{"compound": "the reaction Al(C2H5)2F* → Al(C2H5)2* + F* on Al-terminated Al3Ta(110)", "method": "r2SCAN+rVV10//rev-vdW-DF2", "remark": "the same calculation in rev-vdW-DF2 missed its lab check; the top lies below the separated reactants or products", "activation barrier from the adsorbed reactant [eV]": 0.77, "energy of the transition state relative to the gas-phase reactant [eV]": -1.24}
{"compound": "SiH(CF3)⁻ + H dissociation channel of electron attachment to an isolated SiH2(CF3) molecule", "method": "B2GP-PLYP-D3(BJ)//ωB97X-D3(BJ)", "remark": "not checked against measurements", "thermochemical threshold energy at 0 K [eV]": 1.11}
{"compound": "Ru(C6H6)(chd)/purge/H2/purge cycle for thermal Ru ALD on Ru(0001)", "system": "doses: 10 Pa for 2 s then 100 Pa for 10 s, with 5 s purges, chd: 1,3-cyclohexadiene", "method": "a mean-field microkinetic model on optB88-vdW//rev-vdW-DF2 (worse than guessing on published processes)", "remark": "this model missed its lab check; the model has no sink for the precursor's carbon, so any that stays limits growth; self-limited growth, with solid C favoured; growth that counts as self-limited may still rise with the dose", "net Ru growth per cycle (400 °C) [atoms/nm²]": 0.41}
{"compound": "carbon (C)", "space_group": "Fd-3m", "system": "in compression along [100], other stresses relaxed", "method": "r²SCAN", "true compressive stress (at 0.8% compressive strain) [GPa]": 8.82, "true compressive stress (at 2% compressive strain) [GPa]": 22.2, "true compressive stress (at 4% compressive strain) [GPa]": 44.8, "true compressive stress (at 6% compressive strain) [GPa]": 67.8, "true compressive stress (at 8% compressive strain) [GPa]": 90.9, "true compressive stress (at 10% compressive strain) [GPa]": 114.0}
{"compound": "V3Zn2N", "space_group": "P4_132", "system": "r2SCAN structure", "method": "HSE06 + Boltzmann transport with a constant mean free path", "remark": "not checked against measurements; this method found a gap on its coarse mesh, which may be false", "transverse orbital magnetoresistance Δρ/ρ (averaged over three axes, with field times mean free path at 100 T nm) [%]": 5.0, "transverse orbital magnetoresistance Δρ/ρ (averaged over three axes, with field times mean free path at 1000 T nm) [%]": 140, "longitudinal orbital magnetoresistance Δρ/ρ (averaged over three axes, with field times mean free path at 100 T nm) [%]": 3.3, "longitudinal orbital magnetoresistance Δρ/ρ (averaged over three axes, with field times mean free path at 1000 T nm) [%]": 54}
{"compound": "wurtzite indium(III) nitride", "system": "Ge(In), with the pure elements as reservoirs", "method": "r2SCAN with HSE06 band edges", "remark": "an unsure finite-size correction; not checked against measurements", "formation energy with Fermi level in mid gap [eV]": -1.47, "most stable charge with Fermi level in mid gap [e]": 1}
{"compound": "a-HfO2 functionalized with OH at 6.7 groups/nm²", "system": "C atom (bonded to 3 H and C; one of 3 alike) of intact adsorbed tBuCOOH, coverage 0.84 per nm²", "method": "HSE06 ΔSCF on r2SCAN+rVV10 geometries", "remark": "its lab check passed, but had no case like this; one small patch, and a learned potential made the glass; at best metastable, as a reacted form is lower", "core-level C 1s binding energy (from the vacuum level of the adsorbate-free surface, calibrated to one measured line) [eV]": 289.70}
{"compound": "the gas-phase dissociative electron attachment e⁻ + AlH2(OH) → AlH2 + OH⁻", "method": "CCSD(T)//ωB97X-D3(BJ)", "remark": "not checked against measurements", "thermochemical threshold energy at 0 K [eV]": 3.80}